Computed values

At the HSE06 + SOC level, holes in the valence band of trigonal Te shows a highest power factor normalised by the relaxation time at room temperature of 31 ×10¹⁰ W/(m K² s), a highest power factor normalised by the relaxation time at 600 K of 85 ×10¹⁰ W/(m K² s) and a highest power factor normalised by the relaxation time at 900 K of 140 ×10¹⁰ W/(m K² s).

At the r2SCAN + SOC level, electrons in Al2CO (R-3m) shows a highest power factor normalised by the relaxation time at room temperature of 2.4 ×10¹⁰ W/(m K² s), a highest power factor normalised by the relaxation time at 600 K of 6.7 ×10¹⁰ W/(m K² s) and a highest power factor normalised by the relaxation time at 900 K of 12 ×10¹⁰ W/(m K² s).

According to r2SCAN + SOC, free carriers (electrons) in PbSbF7 (No. 2) has a highest power factor normalised by the relaxation time at room temperature of 5.9 ×10¹⁰ W/(m K² s), a highest power factor normalised by the relaxation time at 600 K of 15 ×10¹⁰ W/(m K² s) and a highest power factor normalised by the relaxation time at 900 K of 21 ×10¹⁰ W/(m K² s).

According to r2SCAN + SOC, free carriers (electrons) in Ag2Cu2TiS4 (No. 121) has a highest power factor normalised by the relaxation time at room temperature of 13 ×10¹⁰ W/(m K² s), a highest power factor normalised by the relaxation time at 600 K of 27 ×10¹⁰ W/(m K² s) and a highest power factor normalised by the relaxation time at 900 K of 32 ×10¹⁰ W/(m K² s).

At the HSE06 + SOC level, free carriers (electrons) in Bi3TaO7 (No. 20) shows a highest power factor normalised by the relaxation time at room temperature of 13 ×10¹⁰ W/(m K² s), a highest power factor normalised by the relaxation time at 600 K of 21 ×10¹⁰ W/(m K² s) and a highest power factor normalised by the relaxation time at 900 K of 25 ×10¹⁰ W/(m K² s).

According to HSE06 + SOC, holes in the valence band of ZnC2S2O6F6 (No. 148) has a highest power factor normalised by the relaxation time at room temperature of 20 ×10¹⁰ W/(m K² s), a highest power factor normalised by the relaxation time at 600 K of 28 ×10¹⁰ W/(m K² s) and a highest power factor normalised by the relaxation time at 900 K of 33 ×10¹⁰ W/(m K² s).

At the HSE06 + SOC level, holes in the valence band of ordered CuGaSe0.5S1.5 (No. 5) shows a highest power factor normalised by the relaxation time at room temperature of 14 ×10¹⁰ W/(m K² s), a highest power factor normalised by the relaxation time at 600 K of 45 ×10¹⁰ W/(m K² s) and a highest power factor normalised by the relaxation time at 900 K of 73 ×10¹⁰ W/(m K² s).

At the r2SCAN + SOC level, electrons in SrSi7P10 (P1) (remark: The undoped crystal's own electrons and holes change the coefficient by 10 μV/K or more up to 10¹⁸ per cm³ at 900 K, and the second set's often at heavier doping and lower temperature too. Those values hang on the gap, and on giving electrons and holes the same relaxation time. r2SCAN usually makes a gap too narrow. HSE06 gives these bands a gap of 1.36 eV) shows a highest power factor normalised by the relaxation time at room temperature of 9.1 ×10¹⁰ W/(m K² s), a highest power factor normalised by the relaxation time at 600 K of 28 ×10¹⁰ W/(m K² s) and a highest power factor normalised by the relaxation time at 900 K of 48 ×10¹⁰ W/(m K² s).

At the r2SCAN + SOC level, holes in the valence band of MgSiO3 (No. 60) shows a highest power factor normalised by the relaxation time at room temperature of 8.1 ×10¹⁰ W/(m K² s), a highest power factor normalised by the relaxation time at 600 K of 11 ×10¹⁰ W/(m K² s) and a highest power factor normalised by the relaxation time at 900 K of 11 ×10¹⁰ W/(m K² s).

According to r2SCAN + SOC, electrons in C14H10CdN6S2 (P-1) has a highest power factor normalised by the relaxation time at room temperature of 8.1 ×10¹⁰ W/(m K² s), a highest power factor normalised by the relaxation time at 600 K of 10 ×10¹⁰ W/(m K² s) and a highest power factor normalised by the relaxation time at 900 K of 9.4 ×10¹⁰ W/(m K² s).

At the r2SCAN + SOC level, electrons in InAlSb2 (P-4m2) (remark: The undoped crystal's own electrons and holes change the coefficient by 10 μV/K or more up to 10¹⁸ per cm³ at 900 K, and the second set's often at heavier doping and lower temperature too. Those values hang on the gap, and on giving electrons and holes the same relaxation time. r2SCAN usually makes a gap too narrow. HSE06 gives these bands a gap of 1.02 eV) shows a highest power factor normalised by the relaxation time at room temperature of 12 ×10¹⁰ W/(m K² s), a highest power factor normalised by the relaxation time at 600 K of 47 ×10¹⁰ W/(m K² s) and a highest power factor normalised by the relaxation time at 900 K of 96 ×10¹⁰ W/(m K² s).

At the HSE06 + SOC level, holes in the valence band of BeSiAsP (No. 24) shows a highest power factor normalised by the relaxation time at room temperature of 12 ×10¹⁰ W/(m K² s), a highest power factor normalised by the relaxation time at 600 K of 39 ×10¹⁰ W/(m K² s) and a highest power factor normalised by the relaxation time at 900 K of 75 ×10¹⁰ W/(m K² s).

At the HSE06 + SOC level, free carriers (electrons) in AlSiP (No. 156) shows a highest power factor normalised by the relaxation time at 600 K with a Seebeck coefficient of magnitude no less than 100 microvolts per K of 34 ×10¹⁰ W/(m K² s).

At the HSE level, holes in RbTmS2 (R-3m) shows a highest power factor normalised by the relaxation time at room temperature of 12 ×10¹⁰ W/(m K² s), a highest power factor normalised by the relaxation time at 600 K of 25 ×10¹⁰ W/(m K² s) and a highest power factor normalised by the relaxation time at 900 K of 42 ×10¹⁰ W/(m K² s).

At the HSE06 + SOC level, electrons in AgAlSeS (I212121) shows a highest power factor normalised by the relaxation time at room temperature of 1.9 ×10¹⁰ W/(m K² s), a highest power factor normalised by the relaxation time at 600 K of 5.1 ×10¹⁰ W/(m K² s) and a highest power factor normalised by the relaxation time at 900 K of 9.1 ×10¹⁰ W/(m K² s).

At the r2SCAN + SOC level, free carriers (electrons) in Mg2HgS3 (No. 43) shows a highest power factor normalised by the relaxation time at room temperature of 2.1 ×10¹⁰ W/(m K² s), a highest power factor normalised by the relaxation time at 600 K of 5.6 ×10¹⁰ W/(m K² s) and a highest power factor normalised by the relaxation time at 900 K of 9.8 ×10¹⁰ W/(m K² s).

According to HSE06 + SOC, free carriers (electrons) in double perovskite NaLaMgWO6 (No. 12) has a highest power factor normalised by the relaxation time at room temperature of 6.7 ×10¹⁰ W/(m K² s), a highest power factor normalised by the relaxation time at 600 K of 13 ×10¹⁰ W/(m K² s) and a highest power factor normalised by the relaxation time at 900 K of 17 ×10¹⁰ W/(m K² s).

At the HSE06 + SOC level, holes in Tl2PbZrSe4 (C2/c) shows a highest power factor normalised by the relaxation time at room temperature of 3.3 ×10¹⁰ W/(m K² s), a highest power factor normalised by the relaxation time at 600 K of 8.5 ×10¹⁰ W/(m K² s) and a highest power factor normalised by the relaxation time at 900 K of 15 ×10¹⁰ W/(m K² s).

At the HSE06 + SOC level, free carriers (electrons) in ordered Mg0.5Zn0.5Te (No. 122) shows a highest power factor normalised by the relaxation time at room temperature of 7.8 ×10¹⁰ W/(m K² s), a highest power factor normalised by the relaxation time at 600 K of 32 ×10¹⁰ W/(m K² s) and a highest power factor normalised by the relaxation time at 900 K of 66 ×10¹⁰ W/(m K² s).

According to HSE06 + SOC, free carriers (electrons) in ordered Mg0.125Cd0.875Te (No. 216) has a highest power factor normalised by the relaxation time at room temperature of 1.3 ×10¹⁰ W/(m K² s), a highest power factor normalised by the relaxation time at 600 K of 3.6 ×10¹⁰ W/(m K² s) and a highest power factor normalised by the relaxation time at 900 K of 6.4 ×10¹⁰ W/(m K² s).

According to HSE06 + SOC, free carriers (electrons) in RbH2PO2 (No. 62) has a highest power factor normalised by the relaxation time at room temperature of 11 ×10¹⁰ W/(m K² s), a highest power factor normalised by the relaxation time at 600 K of 29 ×10¹⁰ W/(m K² s) and a highest power factor normalised by the relaxation time at 900 K of 47 ×10¹⁰ W/(m K² s).

At the r2SCAN + SOC level, holes in the valence band of ordered Hg0.25Cd0.75Te (No. 215) (remark: The undoped crystal's own electrons and holes change the coefficient by 10 μV/K or more up to 10¹⁸ per cm³ at 600 K and up to 10¹⁹ at 900 K, and the second set's often at heavier doping and lower temperature too. Those values, of which some even have their sign reversed, hang on the gap, and on giving electrons and holes the same relaxation time. r2SCAN usually makes a gap too narrow. HSE06 gives these bands a gap of 0.82 eV) shows a highest power factor normalised by the relaxation time at room temperature of 5.3 ×10¹⁰ W/(m K² s), a highest power factor normalised by the relaxation time at 600 K of 15 ×10¹⁰ W/(m K² s) and a highest power factor normalised by the relaxation time at 900 K of 32 ×10¹⁰ W/(m K² s).

At the HSE06 + SOC level, free carriers (electrons) in BaGa2Se4 (No. 66) shows a highest power factor normalised by the relaxation time at room temperature with a Seebeck coefficient of magnitude no less than 100 microvolts per K of 2.5 ×10¹⁰ W/(m K² s) and a highest power factor normalised by the relaxation time at 600 K with a Seebeck coefficient of magnitude no less than 100 microvolts per K of 8.0 ×10¹⁰ W/(m K² s).

According to HSE06 + SOC, free carriers (electrons) in AgCd2AlSe4 (No. 121) has a highest power factor normalised by the relaxation time at room temperature of 1.5 ×10¹⁰ W/(m K² s), a highest power factor normalised by the relaxation time at 600 K of 4.2 ×10¹⁰ W/(m K² s) and a highest power factor normalised by the relaxation time at 900 K of 7.5 ×10¹⁰ W/(m K² s).